DFT results

Within r2SCAN meta-GGA, Sc₂TiIr₅B₂ (space group P4/mbm) is found to have a ΔEf of -0.97 eV/atom.
Within r2SCAN meta-GGA, rhombohedral potassium iodate is found to have a max. k_t² of 52.8 %, a highest longitudinal piezoelectric charge constant of 63.3 pC/N, a maximum longitudinal piezoelectric stress coefficient of 1.51 C m⁻², a maximum e31,f of 0.40 C m⁻², a maximum piezoelectric voltage constant g33 of 418.6 mV m/N and a maximum energy harvesting figure of merit e31,f²/ε of 1.1 GPa.
In the lab, TiO(SO4) (phase not stated) shows a formation enthalpy of -1637 kJ/mol (298 K). titanium oxide sulfate (TiO(SO₄)) (space group Cc) was studied in r²SCAN+rVV10, where its ΔEf equals -2.25 eV/atom.
1T'-tantalum(IV) telluride (space group C2/m) was studied in optB86b-vdW, where its magnetization M equals 0.00 Bohr magnetons per atom.